With r2SCAN+rVV10, we obtain for rock-salt BaO a volume of 21.0 Å³ per atom.
With HSE06, we obtain for WAs₁₄O₂₄ [P1, #1] a volume of 19.4 Å³ per atom.
With HSE06, we obtain for CuHg₂GaS₄ [I4̄, #82] a volume of 22.1 Å³ per atom.
Calculations on Ir₂Ge₃ [R3̄c, #167] with r2SCAN yield a volume of 18.0 Å³ per atom.